Computed values

Task: estimate the PBEsol ΔSCF on r2SCAN+rVV10 geometries result for a surface Ir atom (bonded to 9 Ir, and to Cl of the adsorbate; 1.2 Å below the adsorbate-free surface's top heavy atom; one of 2 alike) beside intact adsorbed HfCl4 on p(2×2)-O/Ir(111) (0.25 ML, fcc hollow) (adsorbed at an areal density of 0.98/nm²) (remark: its lab check passed, but had no case like this).
Answer: Ir 4f7/2 BE (vs. E$_F$, one-point calibration to experiment) 60.48 eV and Ir 4f7/2 chemical shift referenced to the substrate's own Ir 4f7/2 line -0.33 eV